Computed values

At the RPBE on rescaled rev-vdW-DF2 geometries level, a layer of atomic F on the Ni/Si-terminated NiSi(111) surface (axes b < a < c, 10.4 F atoms/nm²) (remark: the same calculation in rev-vdW-DF2 missed its lab check on pure metals; metastable, as a structure with a displaced host atom lies lower) shows a mean adsorption energy per F atom (F taken from gaseous HF minus ½ H2, negative if exothermic) of -0.97 eV. According to rev-vdW-DF2, a layer of atomic F on the stepped Mo(321) surface (fluorine coverage 5.4 nm⁻²) (remark: this method missed its lab check on pure metals) has a mean adsorption energy per F atom (F taken from gaseous HF minus ½ H2, negative if exothermic) of -1.93 eV. At the r2SCAN+rVV10 on rescaled rev-vdW-DF2 geometries level, a layer of atomic F on the Si-terminated C54-TiSi2(111) surface (axes a < b < c, 4.4 F atoms/nm²) (remark: the same calculation in rev-vdW-DF2 missed its lab check on pure metals; the clean surface is partly reconstructed; metastable, as a structure with another adatom moved lies lower) shows a mean adsorption energy per F atom (F taken from gaseous HF minus ½ H2, negative if exothermic) of -1.18 eV. At the rev-vdW-DF2 level, a layer of atomic F on the Pt(111) surface (fluorine coverage 10.6 nm⁻²) (remark: this method missed its lab check on pure metals) shows a mean adsorption energy per F atom (F taken from gaseous HF minus ½ H2, negative if exothermic) of 0.84 eV.